rev-vdW-DF2 run on CHC(O)CCHCO on the (100) surface of iridium (remark: this method missed its lab check) finished: reaction energy to form it from the gases CH4, H2O and H2 = 5.23 eV
RPBE//rev-vdW-DF2 run on NH2 on Ru(0001) with 6.9 preadsorbed Cl atoms per nm², A = 1.02 nm² (remark: the same calculation in rev-vdW-DF2 missed its lab check on clean surfaces) finished: formation energy w.r.t. NH3(g) + H2(g) = 0.52 eV, weakening of adsorption relative to the clean surface (positive if weaker) = 0.70 eV
rev-vdW-DF2 run on SiH3SiH2 adsorbed on Mo(110) precovered with 2.3 (Cp) per nm², 1.75 nm² cell (remark: this method missed its lab check on clean surfaces; an adsorbate has partly split; an adsorbed state may be short-lived) finished: formation energy w.r.t. SiH4(g) + H2(g) = -3.63 eV
HSE06 (relaxed in HSE06) run on F dopant at the O site of amorphous Ga-Zn-O with cation ratio Ga:Zn = 1:2, at an O site with original Ga–O bonds of 1.89 and 1.95 Å and Zn–O bonds of 2.09 and 2.15 Å, EF at the CBM, referenced to ½F2 and ½O2 (remark: a learned potential made the glass; not checked against measurements; one site in one model; may include the glass's own relaxation) finished: ΔEf (charge +1) = -0.32 eV, ΔEf (charge -1) = -0.06 eV
hybrid DFT (HSE06) run on Si vacancy near the interface of SiO2 on the (11-20) face of 4H-SiC, 2.3 Å into the 4H-SiC from interface 1, at a site bonded to 4 C, Fermi level at the VBM of 4H-SiC, against Si (remark: one site in one model; not checked against measurements) finished: ΔEf, charge state -2 = 12.05 eV, ΔEf, charge state -3 = 15.15 eV
RPBE//rev-vdW-DF2 run on CHNH(ads) on RuAl(110) with Al/Ru termination (remark: the same calculation in rev-vdW-DF2 missed its lab check) finished: reaction energy to form it from the gases CH4, NH3 and H2 = 1.44 eV
rev-vdW-DF2 run on CH3CHOH(ads) on Rh(111) at a preadsorbed hfac coverage of 1.3 nm⁻², 1.57 nm² cell, hfac: hexafluoroacetylacetonate (remark: this method missed its lab check on clean surfaces) finished: reaction energy to form it from the gases CH4, H2O and H2 = 1.00 eV
RPBE//rev-vdW-DF2 run on SiH2Cl* on Mo3Si(110) (Si-terminated) with 5.9 I per nm² pre-adsorbed, A = 1.35 nm² (remark: the same calculation in rev-vdW-DF2 missed its lab check on clean surfaces) finished: reaction energy to form it from the gases SiH4, HCl and H2 = 0.69 eV, weakening of adsorption relative to the clean surface (positive if weaker) = 2.04 eV
DFT (r2SCAN) run on an In vacancy near the interface of pseudomorphic In0.5Ga0.5As on InP(001), 5.1 Å into the In0.5Ga0.5As from interface 1, at a site bonded to 4 As, Fermi level at the VBM of In0.5Ga0.5As, against tetragonal In (remark: one site in one model; the defect moves or rebonds away from this site; not checked against measurements) finished: ΔEf, charge state +3 = 3.48 eV, ΔEf, charge state +2 = 3.50 eV, ΔEf, charge state 0 = 3.60 eV
r2SCAN+rVV10//rev-vdW-DF2 run on SiH3SiH2SiH2 adsorbed on Ni-terminated δ-Ni2Si(100) (axes b < a < c) precovered with 22.9 Ni per nm², 1.05 nm² cell (remark: the same calculation in rev-vdW-DF2 missed its lab check on clean surfaces; may include the slab's own magnetism) finished: formation energy w.r.t. SiH4(g) + H2(g) = -2.84 eV
hybrid DFT (HSE06) run on O2 interstitial in amorphous Ga-Zn oxide with a cation ratio of Ga:Zn = 1:1, for EF at the CB minimum and a reservoir of O2 gas, at the edge of a void where it settles at charge 0 as triplet O2 with a 2.33 Å O–Zn bond, the remaining O having zero metal coordination (remark: a learned potential made the glass; not checked against measurements, and a related check on crystals missed; without dispersion; one site in one model; includes a lasting rearrangement of the glass) finished: ΔEf (charge -2) = -1.43 eV
hybrid DFT (HSE06) run on N vacancy near the interface of SiO2 on Si3N4 (model 2), 1.2 Å into the amorphous Si3N4 from interface 2, site bonded to 3 Si, EF at the VBM of amorphous Si3N4, vs. N2 molecules (remark: one site in one model; the defect moves or rebonds away from this site; not checked against measurements) finished: ΔEf, charge state +1 = 1.77 eV
hybrid DFT (HSE06) run on O_i point defect near the interface of a-HfO2 on a-In2O3, 2.9 Å into the amorphous In2O3 from interface 2, bonded to 1 Hf + 2 In at charge +1, bonded to 4 In at charge -2, Fermi level at the VBM of amorphous In2O3, against O2 molecules (remark: one site in one model; the defect moves or rebonds away from this site; a charge may be bound only by the small cell; not checked against measurements) finished: ΔEf, charge state +1 = -0.47 eV
HISS run on self-trapped holes (a peroxide at charge +2) in amorphous In-Zn oxide (In:Zn = 5:1), on atoms within several Å of an O site at the top of the valence band, initially bonded to In at 2.16, 2.16, 2.25, 2.49 Å, Fermi energy at the CBM, with respect to the defect-free film (remark: a learned potential made the glass; not checked against measurements, and a related check on crystals missed; a single hole may be bound too weakly; one site in one model) finished: ΔEf (charge +1) = 1.79 eV
RPBE//rev-vdW-DF2 run on SiCH3 adsorbed on Al/Cu-terminated θ-CuAl2(101) (remark: the same calculation in rev-vdW-DF2 missed its lab check) finished: reaction energy to form it from the gases CH4, SiH4 and H2 = 0.49 eV
hybrid DFT (HSE06) run on O_i point defect near the interface of a-La2O3 on a-SiO2, 5.3 Å into the amorphous La2O3 layer from interface #1, charge-+2 geometry bonded to 3 La + 1 O, charge--2 geometry bonded to 4 La, EF at a-La2O3 VBM, against the O2 molecule (remark: one site in one model; includes a wider rearrangement of the stack; the defect moves or rebonds away from this site; not checked against measurements) finished: ΔEf, charge state -2 = 2.96 eV
DFT (r2SCAN) run on H interstitial near the SiO2/GaN(1-100) interface, 2.9 Å into the amorphous SiO2 from interface 2, bonded to 1 O at charge +1, bonded to 2 Ga at charge -1, Fermi level at the VBM of GaN, against H2 molecules (remark: one site in one model; not checked against measurements) finished: ΔEf, charge state 0 = 2.28 eV
r2SCAN+rVV10//rev-vdW-DF2 run on Rh(PF3) adsorbed on Al/Rh-terminated RhAl(110) precovered with 11.9 Al per nm², 1.01 nm² cell (remark: the same calculation in rev-vdW-DF2 missed its lab check on clean surfaces) finished: ΔE_form (ref. Rh(s), HF(g), PH3(g), H2(g)) = -4.87 eV, weakening of adsorption relative to the clean surface (positive if weaker) = -2.41 eV
optB88-vdW//rev-vdW-DF2 run on HfHCl2(ads) on HfN(100) with Hf/N termination (remark: the same calculation in rev-vdW-DF2 missed its lab check) finished: reaction energy of formation from solid hafnium, gaseous HCl and gaseous H2 = -5.26 eV
r2SCAN+rVV10//rev-vdW-DF2 run on CHCHCHCHCH adsorbed on Co/Si-terminated CoSi2(110) (remark: the same calculation in rev-vdW-DF2 missed its lab check) finished: formation energy w.r.t. CH4(g) + H2(g) = 5.37 eV
hybrid DFT (HSE06) run on V_Ge near the Al2O3/Ge(001) interface, 0.6 Å into the Ge from interface 1, the upper (001) face of Ge against Al2O3, at a site bonded to 2 Ge + 2 O, Fermi level at the VBM of Ge, against Ge (remark: one site in one model; includes a wider rearrangement of the stack; not converged with the cell's size; not checked against measurements) finished: ΔEf, charge state -2 = 2.22 eV
RPBE//rev-vdW-DF2 run on SiHCl2 adsorbed on Ni/Si-terminated NiSi(111) precovered with 1.7 CH2CHCH2 per nm², 1.16 nm² cell (remark: the same calculation in rev-vdW-DF2 missed its lab check on clean surfaces) finished: reaction energy to form it from the gases HCl, SiH4 and H2 = -1.85 eV, weakening of adsorption relative to the clean surface (positive if weaker) = 0.05 eV
rev-vdW-DF2 run on adsorbed SiH3SiH2SiH2 on tetragonal WSi2(112) (Si termination, Si precoverage 14.5 nm⁻²), A = 1.24 nm² (remark: this method missed its lab check on clean surfaces; an adsorbed state may be short-lived; the search may have missed a lower arrangement of the layer) finished: formation energy w.r.t. SiH4(g) + H2(g) = -1.13 eV, weakening of adsorption relative to the clean surface (positive if weaker) = -0.06 eV
optB88-vdW//rev-vdW-DF2 run on atomic H adsorbed on Co/Si-terminated CoSi(100) precovered with 3.2 Me-amd per nm², 1.56 nm² cell, Me-amd: N,N'-dimethylacetamidinate (remark: the same calculation in rev-vdW-DF2 missed its lab check on clean surfaces; the layer rearranges into a lower form than its reference) finished: energy of formation from H2(g) = -0.36 eV